DFT results

SiSbTe2S (space group #1) was studied in rev-vdW-DF2, where its formation enthalpy equals -0.2 eV/atom.
Within SevenNet-l3i5 (machine-learned potential), Pd4RhCa5 (space group #123) is found to have a formation enthalpy of -0.6 eV/atom.
Ru2O5 (space group #12) was studied in r²SCAN, where its formation enthalpy equals -0.9 eV/atom.
Within r2SCAN+rVV10, CdAuKS2 (space group #13) is found to have a formation enthalpy of -0.9 eV/atom.
Al2Ga5InP2As6 (space group #42) was studied in PBEsol, where its formation enthalpy equals -0.3 eV/atom.
InAuHf (space group #187) was studied in optB86b-vdW (remark: doubtful: it includes the strain energy of another functional's geometry), where its formation enthalpy equals -0.3 eV/atom.
Within r²SCAN, InCuSrSeS2 (space group #36) is found to have a formation enthalpy of -1.1 eV/atom.
In2SbTe (space group #123) was studied in r²SCAN, where its formation enthalpy equals -0.2 eV/atom.
Within r²SCAN, Ga3Al3As2Sb4 (space group #21) is found to have a formation enthalpy of 0.1 eV/atom.
WB2 (space group R-3m) was studied in HSE06 (remark: doubtful: it includes the strain energy of another functional's geometry), where its formation enthalpy equals -0.3 eV/atom.
Within r2SCAN+SOC, CaLa2Ag6 (space group P6/mmm) (remark: doubtful: it includes the strain energy of another functional's geometry) is found to have a formation enthalpy of -0.3 eV/atom.
Within r²SCAN, NiFe3Mn8As4 (space group #215) (remark: doubtful: it includes the strain energy of another functional's geometry) is found to have a formation enthalpy of 0.1 eV/atom.
Fe4Si3Ge5 (space group C2) was studied in HSE06, where its formation enthalpy equals 0.3 eV/atom.
Zn2Cd3MgTe6 (space group #8) was studied in r²SCAN, where its formation enthalpy equals -0.6 eV/atom.
Within MACE-MPA-0+D3(BJ) (machine-learned potential), ScCuOS (space group R-3m) is found to have a formation enthalpy of -2.1 eV/atom.
FeWV2 (space group #225) was studied in PBEsol, where its formation enthalpy equals -0.1 eV/atom.
GaIrFe (space group #189) was studied in PET-OMat-S (machine-learned potential), where its formation enthalpy equals -0.2 eV/atom.
GaAlLi2Te2Se2 (space group #1) was studied in optB88-vdW (remark: doubtful: it includes the strain energy of another functional's geometry), where its formation enthalpy equals -0.9 eV/atom.
Zn3CdO4 (space group #166) was studied in r²SCAN, where its formation enthalpy equals -1.4 eV/atom.
CdZnAg4Si2S4Se4 (space group #1) was studied in PBEsol, where its formation enthalpy equals -0.4 eV/atom.
Within PET-OMat-S (machine-learned potential), PtY3Mg3Si2 (space group #189) is found to have a formation enthalpy of -0.8 eV/atom.
Within HSE06, Cr2Ti2C3N (space group #166) (remark: doubtful: it includes the strain energy of another functional's geometry) is found to have a formation enthalpy of -0.4 eV/atom.
lapieite (NiCuSbS3) was studied in SOGGA (remark: doubtful: it includes the strain energy of another functional's geometry), where its formation enthalpy equals -0.3 eV/atom.
Within r²SCAN, BiCuRb5Sb (space group #160) is found to have a formation enthalpy of -0.4 eV/atom.
Within rVV10, SbP5 (space group #11) (remark: doubtful: it includes the strain energy of another functional's geometry) is found to have a formation enthalpy of 0.1 eV/atom.
Within r²SCAN, Al4AgCu3O8 (space group #166) is found to have a formation enthalpy of -2.2 eV/atom.
Within GAM, Y5Au4Al (space group P4/mmm) (remark: doubtful: it includes the strain energy of another functional's geometry) is found to have a formation enthalpy of -0.5 eV/atom.
Within mBEEF, W2ZrO8 (space group #164) (remark: doubtful: it includes the strain energy of another functional's geometry) is found to have a formation enthalpy of -2.7 eV/atom.
Within LDA, ZnCu2SiTe4 (space group #1) (remark: doubtful: it includes the strain energy of another functional's geometry) is found to have a formation enthalpy of 0.0 eV/atom.
Within PBEsol, Ta3Ti3GeSi2 (space group #189) is found to have a formation enthalpy of -0.6 eV/atom.
Within PBEsol, Sc2Fe2CSn2 (space group #12) is found to have a formation enthalpy of -0.4 eV/atom.
Within MACE-MPA-0 (machine-learned potential), RhTeS2 (space group #166) is found to have a formation enthalpy of -0.2 eV/atom.